Calculated properties

Crystal, Symmetry, Case, Functional, Remark, Result, observed
rhodium, -, -, rSCAN, -, calculated E_gap 0.00 eV, "band gap = 0 eV (a metal, no gap)"
VNbTa2C2, P3m1, "(1,1) superlattice", GGA-PBE, -, average volume per atom 13.3 Å3/atom, -
WMoSeSTe2, P3m1, 1 + 1 superlattice, GW (G0W0 from PBE), doubtful, calculated E_gap 0.79 eV, -
AsSbSe2Te, -, "sheet, two layers, parallel, Se over Se", PBE+D3(BJ), doubtful, CBM depth below vacuum 4.85 eV, -
FeSeS, P2/m, "(1,1) superlattice", GW (G0W0 from PBE), -, calculated E_gap 0.45 eV, -
In2SeS, -, "2D sheet, bilayer, one layer rotated by 180°, Se directly above In", HSE06@PBE, -, calculated E_gap 1.89 eV, -
MoWS2TeSe, P3m1, "(2,2) superlattice", PBE+D3(BJ), -, average volume per atom 19.4 Å3/atom, -
GeC, -, "sheet, two layers, turned 180°, C over C", LDA, -, ionization potential 4.61 eV, -
CdMgZn2Se2S2, P3m1, 4 + 4 superlattice, PET-OMat-S+D3(BJ) (machine-learned potential), -, average volume per atom 23.2 Å3/atom, -
Ti4CN, I-4m2, -, GGA-PBEsol, -, formation enthalpy -1.05 eV atom⁻¹, -
gallium nitride, P6_3/mmc, -, GLLB-SC, -, harmonic mean of the directional hole effective masses 0.478 m_0, "GaN (zincblende, wurtzite): hole mass = 0.6 m_e (300 K)"
GaAlIn2O6, R3, "(1,1) superlattice", SevenNet-l3i5 (machine-learned potential), -, elastic Debye temperature θD 522.0 K, -
orthorhombic silicon disulfide, -, -, PBE+D3(BJ), -, electron effective mass m* 0.91 m_0, -
SbAlNAs, P3m1, -, MS2, -, calculated E_gap 0.00 eV, -
PbBi2Te4, -, sheet, r2SCAN+rVV10, -, CBM depth below vacuum 4.31 eV, -
rock salt barium telluride, -, -, GGA-PBEsol, -, harmonic mean of the directional hole effective masses 0.350 m_0, -
Al10WNb, P312, "(1,1) superlattice", LAK, -, average volume per atom 15.6 Å3/atom, -
tungsten tetraboride, Immm, -, WC, -, electronic DOS in a window of about ±0.4 eV centered on the Fermi energy 0.103 states/eV per atom, -
tin diselenide, -, "2D sheet, two monolayers in the same orientation, selenium above selenium", HSE06@PBE, -, ionization potential 6.37 eV, -
tantalum diphosphide, C2/m, -, PET-OMAD-S (machine-learned potential), -, average volume per atom 15.6 Å3/atom, -
PtFeNi6, Fm-3m, "(1,1) superlattice", PET-OMat-S (machine-learned potential), -, formation enthalpy -0.07 eV atom⁻¹, -
alpha-GeTe, R3m, -, HSE06, -, calculated E_gap 0.64 eV, optical gap = 0.5 eV
SnGe3S2TeSe, Pm, "(1,1) superlattice", r2SCAN+rVV10, doubtful: it includes the strain energy of another functional's geometry, formation enthalpy -0.25 eV atom⁻¹, -
Pt3Sb, I4/mmm, -, PET-OMat-S (machine-learned potential), -, formation enthalpy -0.18 eV atom⁻¹, -
AuLuGe, P6_3mc, -, rev-vdW-DF2, -, calculated E_gap 0.00 eV, -
lead iodide, -, "2D sheet, two monolayers in the same orientation, iodine above iodine", HSE03, -, CBM depth below vacuum 3.64 eV, -
WMoSe2S2, P-6m2, 2 + 2 superlattice, GFN1-xTB (tight binding), doubtful: it relaxed to a cell whose proportions differ from the given one's by over 8%, elastic tensor component C33 90.26 GPa; elastic tensor component C44 12.02 GPa; maximum zone-centre vibrational frequency of the computational cell 398.0 cm-1; Poisson's ratio (Voigt–Reuss–Hill average) 0.251, -
WSeTe, -, 2D sheet, HSE06@PBE, -, calculated E_gap 1.92 eV, -
Pb2Cs2Br3Cl3, R-3m, "(1,1) superlattice", PBE+D3(BJ), -, electron effective mass m* 0.23 m_0, -
NiCoLaGe2, P4/nmm, "(1,1) superlattice", vdW-DF-C09, -, calculated E_gap 0.00 eV, -
gallium selenide, -, "2D sheet, two monolayers stacked with a 180° twist, selenium over hollow sites", HSE06, -, ionization potential 5.92 eV, -
CdI2, -, "sheet, two layers, turned 180°, I over a deeper I", GGA-PBE, -, CBM depth below vacuum 3.91 eV, -